Calculated properties

Formula	Case	Method	Be–As interatomic distance (4 closest As neighbours) [Å]	Stretching force constant between beryllium and each of its 4 nearest arsenic atoms [eV/Å²]
cubic AlAs	beryllium substitutional on aluminum (Be_Al), charge state -1	hybrid DFT (HSE06)	2.31	3.5